Crystal, Space group, Theory, Mass density [g/cm^3], Mean nearest-neighbour (NN) spacing [Å], a [Å], c lattice constant [Å], Li-site bond length averaged over the 12 nearest neighbours [Å]
tetragonal RuLiZn2, #123, r2SCAN, 7.535, 2.578, 4.116, 3.105, 2.689